Calculated properties

B3 ZnO, oxygen-site arsenic, 1 in 16 / LAK (remark: doubtful: it includes the strain energy of another functional's geometry) / substitution energy E_sub 5.83 eV
MgLa2GeO6 (R-3), lanthanum-site cadmium, 1 in 6 / rev-vdW-DF2 (remark: doubtful: it includes the strain energy of another functional's geometry) / substitution energy E_sub 8.16 eV
Yb3Pt4 (R-3), platinum-site gold (site 1 of 3), 1 in 16 / PET-OMat-S (machine-learned potential) / substitution energy E_sub 0.77 eV
Ta5Si3 (Fmmm), tantalum-site gold (site 1 of 3), 1 in 20 / SevenNet-l3i5 (machine-learned potential) / substitution energy E_sub 2.20 eV
La4SiAs2Se (P2/m), silicon-site phosphorus, 1 in 4 / HSE06 hybrid DFT (remark: doubtful: it includes the strain energy of another functional's geometry) / substitution energy E_sub -2.43 eV
MgPd2Ag (P4/mmm), palladium-site gold, 1 in 16 / BEEF-vdW / substitution energy E_sub 0.03 eV
NbMo3S4Se4 (Pmm2), selenium-site antimony (next to 3 Mo), 1 in 8 / HSE06+D3(BJ) (remark: doubtful: it includes the strain energy of another functional's geometry) / substitution energy E_sub 2.00 eV
Y6PdIn2 (P-62m), Zr substituting for Y (14-fold site), 1 in 18 / r2SCAN meta-GGA / substitution energy E_sub 0.44 eV